Calculated properties

Q: What does r²SCAN give for the 193Ir Mössbauer spectrum of Ni2RuIr (I-4m2)?
A: The iridium isomer shift referenced to metallic iridium is 1.10 mm/s.

Task: estimate the r²SCAN result for the 193Ir Mössbauer resonance in CrNiIr2 (I4/mmm, tetragonal).
Answer: iridium isomer shift referenced to metallic iridium 0.99 mm/s

Task: estimate the r²SCAN result for the 193Ir Mössbauer resonance in La3IrGa3Ge2 (P-62m, hexagonal).
Answer: iridium isomer shift referenced to metallic iridium 0.40 mm/s

Task: estimate the r²SCAN result for the 193Ir Mössbauer resonance in YbIrGe (Pnma, orthorhombic).
Answer: iridium isomer shift referenced to metallic iridium 0.09 mm/s

Task: estimate the r²SCAN result for the 193Ir Mössbauer resonance in Ba2Ir2Al3 (C2/m, monoclinic).
Answer: iridium isomer shift referenced to metallic iridium 0.92 mm/s

Task: estimate the r²SCAN result for the 193Ir Mössbauer spectrum of Zr3NiIr2Zn2Ga (Amm2).
Answer: iridium isomer shift referenced to metallic iridium 1.91 mm/s

Q: What does r²SCAN give for the 193Ir Mössbauer resonance in Y2ScIr2 (P4/mbm, tetragonal)?
A: The iridium isomer shift referenced to metallic iridium is 2.29 mm/s.

Task: estimate the r²SCAN result for the 193Ir Mössbauer resonance in Ti6IrPd (I4/mmm, tetragonal).
Answer: iridium isomer shift referenced to metallic iridium 2.07 mm/s